formula  space group  case  method  computed band gap [eV]  experimental value
Mg2SiO4  Cmc21  at 15 GPa  PBE0  8.34  Mg2SiO4 (forsterite, Pnma) at ambient pressure: optical gap = 7.5 eV (single crystal, onset of absorption, possibly excitonic, band gap may be higher, optical transmission)